Simulation summary

compound; space group; system; method; result
SrMnTiSe4; Imma; -3% (001) biaxial strain; DFT (PBEsol); "largest Ti–ligand distance in the first coordination shell 2.616 Å; lattice strain perpendicular to the (001) planes 2.935 %"
RhNiAl2; P4/mmm; -; LAK; "D(E) averaged from about 0.2 eV below to about 0.2 eV above EF 0.409 states/eV per atom; Fermi velocity averaged over the Fermi surface 4.763 10⁵ m/s"